First-principles data

Compound & Symmetry & System & Theory & Remark & Result & experimental value \\
\hline
LaHCl2 & R3m & neutral H vacancy, 28-atom cell & HSE06+D3(BJ) & - & theoretical largest energy gap near the Fermi level 3.429 eV; theoretical occupied-unoccupied gap 1.621 eV; total spin magnetic moment of the cell 1 μ_B; largest local magnetic moment (spin contribution) 0.068 μ_B & - \\
monoclinic MoZnO$_4$ & - & vanadium at the Zn position, substituted fraction x = 1/4 & BEEF-vdW & - & theoretical largest energy gap near the Fermi level 1.954 eV; theoretical occupied-unoccupied gap 0.000 eV & undoped MoZnO4 (wolframite, P2/c): band gap 3.22 eV \\
SiO2 & C2/m & N substituting for O (site 2 of 8), 1 in 24 & r2SCAN & - & theoretical largest energy gap near the Fermi level 3.689 eV; theoretical occupied-unoccupied gap 1.532 eV & undoped SiO2 (amorphous, fused silica): band gap 8.9 eV \\
orthorhombic CaGe$_2$O$_5$ & - & - & vdW-DF-cx & - & theoretical largest energy gap near the Fermi level 3.177 eV; theoretical occupied-unoccupied gap 3.177 eV & - \\
tetragonal NbOBr$_3$ & P$\bar{4}$2$_1$m, #113 & Se at the Br position (Se$_\text{Br}$) (1-fold site), substituted fraction x = 1/24 & HSE06+D3 & - & theoretical largest energy gap near the Fermi level 1.517 eV; theoretical occupied-unoccupied gap 1.517 eV; total spin magnetic moment of the cell 1 μ_B; largest local magnetic moment (spin contribution) 0.582 μ_B & - \\
tetragonal ordered RbSr$_{0.5}$Ca$_{0.5}$As & P$\bar{4}$m2, #115 & - & DD-PBE0 & - & theoretical largest energy gap near the Fermi level 2.016 eV; theoretical occupied-unoccupied gap 2.016 eV & - \\
monoclinic Sc$_4$Y$_2$O$_9$ & Cm, #8 & La at the Sc position (La$_\text{Sc}$) (site 3 of 4), substituted fraction x = 1/8 & DD-r²SCANH & - & theoretical largest energy gap near the Fermi level 6.265 eV; theoretical occupied-unoccupied gap 6.265 eV & - \\
tetragonal Cd$_2$La$_2$PSbO$_2$ & P4mm, #99 & - & AM05 & - & theoretical largest energy gap near the Fermi level 0.816 eV; theoretical occupied-unoccupied gap 0.816 eV & - \\
tetragonal HgAg$_2$Br$_4$ & I$\bar{4}$2m, #121 & neutral Ar interstitial defect (Ar$_\text{i}$), 35 atoms per supercell & r2SCAN & - & theoretical largest energy gap near the Fermi level 1.457 eV; theoretical occupied-unoccupied gap 1.457 eV & - \\
triclinic PbY$_2$Te$_4$ & P$\bar{1}$, #2 & neutral Te vacancy (V$_\text{Te}$) (4-fold site), 35 atoms per supercell & HSE06 & doubtful: the moment doesn't fit the electron count, so bands are partly filled on this k-mesh & theoretical largest energy gap near the Fermi level 0.905 eV; theoretical occupied-unoccupied gap 0.000 eV; total spin magnetic moment of the cell 0.999 μ_B; largest local magnetic moment (spin contribution) 0.101 μ_B & - \\
CaBi2O6 & P-31m & neutral He interstitial, 27-atom cell & DD-PBE0 & - & theoretical largest energy gap near the Fermi level 3.219 eV; theoretical occupied-unoccupied gap 3.219 eV & - \\
tetragonal UCs$_2$S$_4$ & I4/mmm, #139 & Nb at the U position (Nb$_\text{U}$), substituted fraction x = 1/5 & M05 & doubtful: the k-mesh, or the interpolation on it, may be too coarse & theoretical largest energy gap near the Fermi level 1.273 eV & - \\